compound, space group, case, method, remark, result
NbWS4, P2/m, -, r²SCAN+rVV10, doubtful: the result may have an error that comes from the set-up or the analysis, power reflection coefficient at 589 nm 26.27 %; refractive index n (λ = 589 nm) 1.398; extinction coefficient k at 589 nm 1.354
Mo4SSe3Te4, Cm, -, HSE06@PBE, -, calculated min. direct gap 1.365 eV
WNiCu, Cmmm, -, SG4, -, DOS within ~0.2 eV of E_F 0.884 states/eV per atom
Cs2ScCl5, P4/mmm, -, HSE12s, doubtful, hole effective mass (harmonic mean over directions) 1.937 m_e
BeCdHgSe3, P3m1, -, M06-2X, -, calculated min. direct gap 3.735 eV
Rh5Pt3, I-4m2, cell parameters taken from Co5Pt3, DFT-PBEsol, -, DOS within ~0.2 eV of E_F 1.241 states/eV per atom
PdZn, Pmmn, -, DFT-HSE06, -, calculated band gap E_g 0.00 eV
Cs3H2F, P-3m1, -, PET-MAD-S 1.6 (machine-learned potential), -, atomic volume 30.1 Å³ per atom
Ta2W3C2N3, Amm2, "(010) in-plane biaxial strain of -4.5%, no out-of-plane cell relaxation", DFT-PBEsol, -, calculated band gap E_g 0.00 eV
ilmenite-type zinc metatitanate, -, "uniaxially strained by +1% along [0001], zero transverse strain", DFT-r2SCAN, doubtful, conduction-band effective mass 3.13 m_e
Cd3Mg3Se2Te4, Cm, -, SevenNet-l3i5 (machine-learned potential), -, ΔH_f -0.74 eV atom⁻¹
CeCuCd, P-62m, -, rMS-RPBEl, -, DOS within ~0.2 eV of E_F 2.151 states/eV per atom; spin polarisation of the electronic states near the Fermi level 55.86 %; maximum local spin moment 0.647 μB
B2PAs, R3m, +1.2% isotropic strain within the (10-10) plane, GFN1-xTB (tight binding), -, conduction-band effective mass 0.41 m_e
CaZn, Cmcm, +1.2% shear deformation between [100] and [010], BEEF-vdW, -, DOS within ~0.2 eV of E_F 0.836 states/eV per atom; energy relative to the unstrained structure 0.178 meV atom⁻¹; τ 0.177 GPa
Nb6AlGa, Amm2, -, DFT-r2SCAN, -, DOS within ~0.2 eV of E_F 0.532 states/eV per atom
monosilane, I-43m, under an applied pressure of 1 GPa, mBEEF, -, hole effective mass (harmonic mean over directions) 1.202 m_e